HSE run on GaCu2Mg (space group C2/m) finished: theoretical band gap = 0.0 eV
HSE run on TiLi2K2Se4 (space group C222), shear strain of +1.5% between the [100] and [001] directions finished: theoretical band gap = 2.7 eV
r²SCAN run on AgK2Cs3Sb2 (space group R-3m) finished: theoretical band gap = 1.5 eV
HSE run on AlCdCuS3 (space group Cm), (001)-plane biaxial strain: -1% finished: theoretical band gap = 1.9 eV
rVV10 run on Cu3ZnO4 (space group Pmm2) finished: theoretical band gap = 0.0 eV
AM05 run on Ag2Ca3 (space group Immm) finished: theoretical band gap = 0.0 eV
HSE run on PbAgSeF (space group P4/nmm) finished: theoretical band gap = 2.0 eV
SCAN run on RuPt2Zn (space group P4/mmm) finished: theoretical band gap = 0.0 eV
r²SCAN run on Ca2Ge (dicalcium germanide) (space group Fm-3m), (001)-plane biaxial strain: +1.5% finished: theoretical band gap = 0.8 eV
HSE run on WNbGe (space group P-62m) finished: theoretical band gap = 0.0 eV
HSE run on Zn2MgTe3 (space group Pmn21) finished: theoretical band gap = 2.5 eV
HSEsol run on WHf4 (space group I4/m) finished: theoretical band gap = 0.0 eV